Calculated properties

Within r2SCAN+rVV10, RbInTe2 [#140] is found to have a lowest optical vibration at Γ of 49 cm⁻¹ and a highest vibration at Γ, with the longitudinal shift of 188 cm⁻¹.